[PBEsol] Mg2C (Fm-3m), Co substituting for Mg, 1 in 32: lattice constant a = 5.405 Å, average bond length at the dopant site (4 nearest neighbors) = 2.289 Å, relative change in volume per atom = -1.014 %
[r²SCAN] LiAlO₂ (R3m, no. 160): lattice constant a = 3.017 Å, lattice parameter c = 15.24 Å, density = 2.733 g/cm³, average nearest-neighbor distance = 1.765 Å, Al–neighbour distance averaged over the 4 closest atoms = 1.809 Å; vs observed: LiAlO2 (γ, P41212): density = 2.55 g/cm³
[vdW-DF-C09] YGa3Al2 (P-3m1), (11-20) surface, 9.0 Å film: work function Φ = 3.76 eV
[HSE06] GaBNP, indium incorporated on the gallium sublattice (InGa) in a sheet, 1 out of 8: IP = 5.91 eV
[PBEsol+D3] Be₂CdSe₃ (Fdd2, no. 43), (010) facet, film 11.6 angstroms in thickness: CBM depth below vacuum = 3.37 eV
[MS2] Cu₂Pd₄AuSn (Amm2, no. 38) (remark: doubtful: it includes the strain energy of another functional's geometry): E_form = -0.29 eV atom⁻¹
[PBEsol] TaMoNb₄W₁₀ (Amm2, no. 38): theoretical bandgap = 0.00 eV
[r²SCAN+rVV10] BaSiP₂O₈ (C2/m, no. 12), molybdenum incorporated on the silicon sublattice (MoSi), 1 out of 4: total spin moment per cell = 2 Bohr magnetons, largest atomic spin magnetic moment = 1.018 Bohr magnetons
[r²SCAN+rVV10] Mo₃VSe₄Te₄ (P3m1, no. 156), sulfur incorporated on the tellurium sublattice (S_Te) (site 4 of 4), 25% S substitution: lattice constant a = 3.382 Å, lattice parameter c = 26.71 Å, average bond length at the dopant site (3 nearest neighbors) = 2.450 Å, relative change in volume per atom = -4.218 %
[r²SCAN+rVV10] mu-Ta₆Co₇: DOS within ~0.4 eV of EF = 1.086 states/eV per atom
[MACE-MPA-0 (machine-learned potential)] Ge₂SnSiO₈ (Imm2, no. 44): Hill-averaged shear modulus GH = 121.5 GPa, modulus of elasticity (Hill average) = 305.9 GPa, maximum phonon frequency at Γ (simulation cell) = 832.8 cm-1, Poisson's ratio (Hill) = 0.259, isotropic aggregate VP = 8.008 km s⁻¹, polycrystalline transverse sound velocity = 4.569 km s⁻¹
[r²SCAN] B2 CoFe, neutral iron antisite on the cobalt site (FeCo), 32-site supercell, μ_Fe at the Fe-rich limit: defect formation energy = -0.26 eV
[HISS] CaP₄ (P2₁/c, no. 14), (010) facet, film 7.7 angstroms in thickness (remark: doubtful: it includes the strain energy of another functional's geometry): surface energy = 0.94 J/m^2
[HSE06] SrIn₅ (P6/mmm, no. 191), (11-20) facet, film 10.3 angstroms in thickness: theoretical bandgap = 0.00 eV
[vdW-DF-cx] orthorhombic perovskite LaYO₃, (100) facet, film 12.1 angstroms in thickness: theoretical direct band gap = 3.409 eV
[rVV10] TaPt₂S₂Se₄ (Cm, no. 8), isolated sheet, 1-layer slab: theoretical bandgap = 0.00 eV
[r²SCAN+D3(BJ)-ATM] NaLiZnSe₂ (C2/m, no. 12): theoretical direct band gap = 2.429 eV
[PBEsol] Cs5CuAs2 (R-3m), (10-10) surface, 5.3 Å film: CBM depth below vacuum = 0.36 eV
[PBEsol] Ba₂TaRuO₆ (Fm-3m, no. 225), antimony incorporated on the tantalum sublattice (SbTa), 1 out of 4: substitution energy E_sub = 6.56 eV
[LDA] Ti2VCN2 (I4mm): DOS within ~0.4 eV of EF = 0.479 states/eV per atom
[r²SCAN+rVV10] InCrS3, sheet: IP = 6.58 eV
[r²SCAN] Cd₂STe (Pmc2₁, no. 26), (010) facet, film 15.0 angstroms in thickness: surface energy = 0.28 J/m^2
[PBEsol] ZrPt₅As (P4/mmm, no. 123), gallium incorporated on the arsenic sublattice (GaAs), 1 out of 4: substitution energy E_sub = -1.30 eV
[BEEF-vdW] PtPd8 (I4/mmm), (001) surface, 3.9 Å film: theoretical bandgap = 0.00 eV